Simulation summary

| crystal | system | method | remark | result |
|---|---|---|---|---|
| amorphous SrTiO3 | reaction Sr-O + NH3 → Sr-NH2 + H-O of one molecule with one Sr-O bond, at one 2.41 Å bond picked for a low transition state, with the attacked Sr bonded to 7 O, and the leaving O to 2 Ti and 1 Sr at angles of 106° and 159° to the bond | r²SCAN+rVV10 | a learned potential made the glass; the attacked bond doesn't fully break | computed supercell bandgap at the Γ point in the transition state 3.29 eV; computed supercell band gap at Γ in the product state 3.16 eV |
| SiO2 film on (1-100)-oriented 4H-SiC | O atom (bonded to 1 C at 1.47 Å and 1 Si at 1.65 Å with an angle of 128°; 5.0 Å from the defect's centre; 1.2 Å into the amorphous SiO2 from the interface) at an O vacancy (charge 0; 0.3 Å into the amorphous SiO2 from the interface) in a stack | HSE06 | one small model of the interface | net charge on O from ground-state IAO population analysis -0.66 e |
| baddeleyite (ZrO2) | pair made of a Nb atom occupying a Zr lattice site and a Ga atom occupying a Zr lattice site (Nb_Zr–Ga_Zr), charge-state-specific ground-state geometry | HSE06 | its two charges lie on unlike sites or axes; not checked against measurements | charge-state transition level (0/-) referenced to the VBM 4.13 eV; ∂(ε(0/-1) − E_VBM)/∂P 12 meV/GPa; pressure dependence of the (0/-1) level depth below EC, d(EC − ET)/dP -16 meV/GPa |
| (0001)-oriented β-Si3N4 capped with F and NH at respective areal densities of 6.0 and 6.0 per nm² | etch step (*N)2(*NH)SiF + CF4(g) → (*N)2SiF2 + *NH(CF3) (CF4 breaking the Si-N back bond (to *NH)), periodic slab with a lateral area of 1.50 nm² | transition-state theory on RPBE//r²SCAN+rVV10 | r2SCAN+rVV10 missed its lab check on barriers; a structure isn't fully relaxed | common logarithm of the rate in s⁻¹ per empty site for crossing the barrier from the gas at 1 Torr and 25 °C -83.4; common logarithm of the rate in s⁻¹ per empty site for crossing the barrier from the gas at 1 Torr and 250 °C -46.9; common logarithm of the rate in s⁻¹ per empty site for crossing the barrier from the gas at 1 Torr and 600 °C -27.3 |